Formula, Functional, Remark, Reaction energy at infinite separation of the adsorbed species [eV]
CH3CNC(CH)CH2(ads) → CH2C(CH)N(ads) + CH3C(ads) on Al/Cu-terminated θ CuAl2(101), rev-vdW-DF2, not checked against measurements, -0.60